Crystal, Symmetry, Case, Functional, Remark, Work function [eV]
CaIn₂Ni₂, C2/m, "(001) surface, 9.7 Å film", rev-vdW-DF2, -, 4.19
AuCuGe₂La, I-4m2, "(100) surface, 10.7 Å film", LDA, -, 4.22
Ni2AuCuSn4, P-3m1, "(10-10) surface, 7.0 Å film", r2SCAN, -, 4.26
Sb4SeTe5, Imm2, "(100) surface, 8.7 Å film", PBEsol, -, 4.23
SrRuNiSi2, I-4m2, "(100) surface, 6.0 Å film", HSE06, -, 3.81
N₂ScZr, P4/mmm, "(110) surface, 6.8 Å film", LDA, -, 2.70
Ba2Ca3Ag2, C2/m, "(110) surface, 12.6 Å film", HSE03, -, 2.52
NOTi₆, P-31c, "(10-10) surface, 8.9 Å film", PBEsol, -, 3.23
CaIr₂Zr, P4/mmm, "(110) surface, 9.1 Å film", v2-sregTM, -, 3.85
MnSeF, P3m1, "sheet, 3 layers", rVV10, doubtful, 5.27
Au₄Pd₃Sc₂, C2/m, "(100) surface, 8.6 Å film", LDA, -, 4.03
Hf₂N₂Zr, R3m, "(11-20) surface, 9.6 Å film", r2SCAN, -, 3.43